DFT results

Crystal & Symmetry & System & Functional & Remark & net magnetic moment μ [μ_B/atom] \\
\hline
NiCoRu (11$\bar{2}$0) & P3m1 & slab thickness = 6.4 Å & PBEsol & doubtful & 0.73 \\